DFT results

According to PBEsol, IrNiCu in #107 has an elastic constant C13 of 206.1 GPa, an elastic constant C33 of 264.4 GPa, an elastic constant C44 of 139.6 GPa, a Poisson's ratio (Hill average) of 0.320, a longitudinal speed of sound in a polycrystal of 5.102 km/s and a transverse speed of sound in a polycrystal of 2.623 km/s. According to PBEsol, Ag₃TaSe₂Te₂ in #35 has a static dielectric constant of 7.0.